Simulation summary

- beta-Si3N4 (P63/m), Ge on Si's site: DD-RSH-CAM dNN(Ge–N) at q = -4 2.03 Å, Δr(Ge) from the lattice site, q = -4 1.96 Å